First-principles data

Within r2SCAN+rVV10, Al(001) on ZrO2(210) (polar orthorhombic hafnia structure) (remark: this method failed its lab check) is found to have an ideal work of separation of 1.26 J m⁻², a work of adhesion (lesser of the work of separation and twice the metal surface energy) of 1.26 J m⁻² and an angle of contact of 87 deg.
the tetragonal HfO₂(100)/Ge₂ON₂(110) interface was studied in r2SCAN+rVV10, where its ideal work of separation equals 2.15 J m⁻², its shortest interatomic distance across the interface equals 1.78 angstrom and its interfacial dipole energy equals -2.01 eV.
Within r2SCAN+rVV10, the cubic HfO₂(111)/K₂O(111) interface is found to have an ideal work of separation of 0.26 J m⁻², a shortest interatomic distance across the interface of 2.90 angstrom and an interfacial dipole energy of 1.05 eV.
Within r2SCAN+rVV10, the triclinic HfZrO₄(001) [baddeleyite (001)]/Ca₂ZnN₂(001) interface is found to have an ideal work of separation of 1.73 J m⁻², a shortest interatomic distance across the interface of 2.22 angstrom and an interfacial dipole energy of 3.05 eV.
the GaSb(110)/Ca₂Nb₂O₇(110) interface was studied in r2SCAN+rVV10, where its ideal work of separation equals 0.35 J m⁻², its shortest interatomic distance across the interface equals 1.94 angstrom and its interfacial dipole energy equals 1.29 eV.
the PbS(100)/BaZrN₂(001) interface was studied in r2SCAN+rVV10, where its ideal work of separation equals 1.04 J m⁻², its shortest interatomic distance across the interface equals 2.90 angstrom and its interfacial dipole energy equals 2.61 eV.
Within r2SCAN+rVV10, the Ge₂Sb₂Te₅(0001)/hexagonal CdSe(10-10) interface is found to have an ideal work of separation of 0.35 J m⁻², a shortest interatomic distance across the interface of 3.16 angstrom and an interfacial dipole energy of -0.69 eV.
Ni(001) bonded to Al₂O₃(0001) (corundum structure) was studied in r2SCAN+rVV10 (remark: this method failed a lab check: a work of adhesion's change between two substrates), where its ideal work of separation equals 1.73 J m⁻², its work of adhesion (lesser of the work of separation and twice the metal surface energy) equals 1.73 J m⁻² and its angle of contact equals 114 deg. When Ni on Al2O3 is measured, the work of adhesion is 0.435 J/m² (polycrystal, sintered at 1000 C in H2).
the NdS(100)/SrZn₂As₂(10-11) interface was studied in r2SCAN+rVV10 (remark: this method failed a lab check: work of separation), where its ideal work of separation equals 1.01 J m⁻².
Within r2SCAN+rVV10, the AlInAs₂(112) [zincblende (110)]/InGaAs₂(100) [zincblende (110)] interface, coincidence cell 4 is found to have a work of separation W_sep of 1.59 J m⁻², a shortest interatomic distance across the interface of 2.46 angstrom and a dipole at the interface of -0.12 eV.
Within r2SCAN+rVV10, La(111) on W2B(101) (CuAl2 structure) is found to have an ideal work of separation of 3.53 J m⁻², a work of adhesion (lesser of the work of separation and twice the metal surface energy) of 1.70 J m⁻², an angle of contact of 0 deg and an interfacial distance of 2.15 angstrom.
the CaAgP(10-10)/BaAl₂Te₄(100) interface was studied in r2SCAN+rVV10, where its ideal work of separation equals 0.88 J m⁻², its shortest interatomic distance across the interface equals 2.38 angstrom and its interfacial dipole energy equals -1.06 eV.
the hexagonal NbN(10-10)/Nb₆C₅(021) interface was studied in r2SCAN+rVV10, where its ideal work of separation equals 2.40 J m⁻², its shortest interatomic distance across the interface equals 2.00 angstrom and its CPD equals 2.03 eV.
Within r2SCAN+rVV10, Ga(010) bonded to TaSi₂(11−21) (C40 structure) is found to have an ideal work of separation of 2.17 J m⁻², a work of adhesion (lesser of the work of separation and twice the metal surface energy) of 2.17 J m⁻² and an interfacial distance of 1.86 angstrom.
the InP(110)/Bi₄Si₃O₁₂(110) interface was studied in r2SCAN+rVV10, where its ideal work of separation equals 0.56 J m⁻², its shortest interatomic distance across the interface equals 1.63 angstrom and its interfacial dipole energy equals 0.10 eV.
CoAl(110) on TaN-ended TaN(10−11) (tungsten carbide structure) was studied in r2SCAN+rVV10, where its ideal work of separation equals 3.32 J m⁻², its work of adhesion (lesser of the work of separation and twice the metal surface energy) equals 3.32 J m⁻², its angle of contact equals 76 deg and its interfacial distance equals 2.00 angstrom.